{"compound": "HI(a) + F(a) → HF(a) + I(a) on Mo(110)", "method": "optB88-vdW//rev-vdW-DF2", "remark": "the same calculation in rev-vdW-DF2 missed its lab check", "activation barrier from reactants adsorbed at infinite separation [eV]": 0.05}
{"compound": "HfO₂ with the monoclinic P21/c structure and 3.12% cationic substitution by Te", "system": "stress-free, one quasi-random Hf31TeO64 cell", "method": "GGA-PBEsol", "remark": "not checked against measurements", "theoretical band gap (counting any defect levels) [eV]": 3.35}
{"compound": "uncovered (111) face of CoSi₂ with a terminal silicon–cobalt–silicon trilayer", "system": "Se atom (in HSe; bonded to H, and to Si and Co of the surface) of reacted H2Se (split into HSe (on Co and Si) and H (on Co)), coverage 0.91 per nm²", "method": "PBEsol ΔSCF on r2SCAN+rVV10 geometries", "remark": "its lab check passed, but had no case like this; its calibration, in a metal, may not carry over; other products may be lower", "Se 3d5/2 binding energy (referenced to the Fermi level, calibrated to one measured line) [eV]": 54.75}
{"compound": "the aqueous equilibrium C6H5NO2 ⇌ C6H4NO2⁻ + H⁺", "system": "ligand, in any protonation state: picolinate", "method": "PBE0-D3(BJ)/SMD//B3LYP-D4 with 12 explicit outer waters", "remark": "the method's mean absolute error on like measurements is 1.6 log units", "negative base-10 logarithm of the acid dissociation constant at 25 °C": 4.5}
{"compound": "dissociative ionization of gaseous MgI(NH₂) into Mg(NH₂) + I⁺ + 2 e⁻ by electron impact", "method": "r2SCAN-D4//ωB97X-D3(BJ)", "remark": "not checked against measurements", "thermochemical threshold Eth(0 K) [eV]": 13.85}
{"compound": "H_i in amorphous InGaZnO₄ with a low mass density of 5.24 g/cm³", "system": "168-atom sample no. 3", "method": "HISS", "remark": "a learned potential made the glass; the activation energy is too high, to judge by measurements", "macroscopic migration barrier, highest saddle on the easiest long-range path minus deepest-site energy, q = +1 [eV]": 1.37}
{"compound": "SiH₂I₂ on the Si(100)-(2×1):F surface, one F on every dimer atom", "system": "coverage 0.85 per nm², intact", "method": "r2SCAN+rVV10", "remark": "at best metastable, as a reacted form is lower in r2SCAN+rVV10", "net Bader charge of the adsorbate [e]": 0.09, "change in vacuum level on adsorption [eV]": -0.20}
{"compound": "the reaction BHF2* → BF2* + H* on Ru(0001)", "method": "optB88-vdW//rev-vdW-DF2", "remark": "the same calculation in rev-vdW-DF2 missed its lab check", "barrier height from the adsorbed reactant to the transition state [eV]": 0.01, "transition-state energy referenced to the vapor-phase reactant [eV]": -0.90}